DFT results

crystal & method & shortest Co-Co bond length at the adsorbate/surface interface [Å] & nearest-neighbour C_ads–Co_surf distance [Å] & largest Co-C bond length inside the adsorbate [Å] & largest C-O bond length inside the adsorbate [Å] & r(Co–O) within the adsorbate [Å] \\
\hline
Co(CO)2 adsorbed on Co(0001) & rev-vdW-DF2 & 2.30 & 1.83 & 2.34 & 1.26 & 1.95 \\